Computed values

- clean InP(110), C atom (in C2H5; bonded to 2 H and C, and to In of the surface) of the adsorbed product of the step ZnEt2 → ZnEt* + Et*, surface coverage 0.68 nm⁻²: HSE06 ΔSCF on r2SCAN+rVV10 geometries (remark: not checked against measurements; the product may have lower forms) shift in C 1s core-electron binding energy from that of C bonded to 3 H and C in gas-phase ZnEt2 -2.28 eV
- β-Si3N4(0001) termination carrying 6.0 OH + 6.0 NH per nm², C atom (bonded to 3 H and C; 1.8 Å above the adsorbate-free surface's top heavy atom; one of 2 alike) of intact adsorbed GaEt3, surface coverage 0.67 nm⁻²: r2SCAN on r2SCAN+rVV10 geometries (remark: the surface is metastable, as it has a lower form) Bader effective charge of carbon in the ground state 0.02 e, net Bader charge of the core-ionized carbon atom, core-hole charge included -1.09 e, adsorbate Bader electron gain in the core-hole state (overstates charge transfer) 0.06, difference between the highest and lowest initial-state C 1s shifts of like atoms 0.17 eV
- F substituting for Cu at the Σ5 (310)[001] symmetric tilt grain boundary in fcc Cu, one F atom per 0.20 nm² of boundary, pulled along its normal at 0 K with the lateral lattice held, 40-site bicrystal 3.6 Å across at its narrowest with boundaries 12 Å apart: r2SCAN average of the two in-plane normal stresses at the normal-stress maximum, tension positive 8.2 GPa, boundary shear stress at the highest normal stress 0.8 GPa
- CoSi2 (space group Fm-3m), cleavage through a sheet of Si on Co sites in the (111) plane, fluorite-type structure, 2.05 Si per nm² or 1 per 4 primitive cells of the plane, neutral cell, cut between atomic planes 1.53 Å apart, with Si outermost on both sides, with Si on the relaxed surface after cleaving: r2SCAN q_Bader(Si) -0.49 e, closest Si–Si separation 2.378 Å, vertical position of Si with respect to the outermost host atom (positive outward) -0.34 Å
- monoclinic HfO2, complex of a silicon-for-hafnium substitution and a tungsten-for-hafnium substitution, spin state with total moment 2 μB for defect charge 0 and 1 μB for defect charge -1, metastable form of the defect at charge -1: DD-r2SCAN (remark: the host also self-traps holes; such values missed their lab check) luminescence band width at 0 K for capture of a hole by the defect with charge -1 0.49 eV
- the aqueous equilibrium [Ce(H2O)8]³⁺ + C7H3NO4²⁻ ⇌ [Ce(C7H3NO4)(H2O)6]⁺ + 2 H2O, ligand, in any protonation state: dipicolinate: PBE0-D3(BJ)/SMD//B3LYP-D4 with 12 explicit outer waters (remark: the same calculation in ωB97M-V/SMD missed its lab check; the method's mean absolute error on like measurements is 3.3 log units; a structure keeps a stray imaginary mode) log10 of the association constant at 25 °C 14.0
- cubic In2O3, complex of a nitrogen-for-oxygen substitution and an indium monovacancy, charge +2, C1 symmetry, further mode above the host's phonon bands: the 2nd highest of 4 calculated, largest on an O with 3 In as neighbours: r2SCAN (remark: the defect has a further local mode, which wasn't calculated) harmonic vibrational frequency 673 1/cm
- bare ruthenium (0001) substrate, band of the bend of CH bonded to two C, Pt and Ru (the 8th highest in wavenumber of 8 such; 2 modes per cell) at the reacting site after the step Pt(MeCp)Me3 → C9H15Pt* + H* (Pt(MeCp)Me3 dissociates at a C-H bond of the ring's methyl), cell area 1.0 nm²: PBEsol (remark: not checked against measurements; the product may have lower forms) IR intensity per cell with the field normal to the surface 13 km/mol